Calculated properties

| formula | symmetry | case | method | remark | isotropic hyperfine parameter a for ²⁷Al [MHz] | ²⁷Al anisotropic hyperfine constant b (A∥ = a + 2b) [MHz] |
|---|---|---|---|---|---|---|
| alpha-aluminum(III) oxide | R-3c, #167 | O_i-O_i, charge -1, spin 1/2, about C1 symmetry, nucleus: Al with 6 O at 1.84 to 2.04 Å, 1.85 Å from the atom with the most spin | HSE06 | this charge is never the stable one; the isotropic part lacks core polarization | -28.4 | -0.90 |